Computed values

PBEsol gives Na3AgSb4Se7S [Cm] a mean Ag–neighbor distance (6 nearest neighbors) of 2.911 Å and a mean Na–neighbor distance (6 nearest neighbors) of 2.951 Å.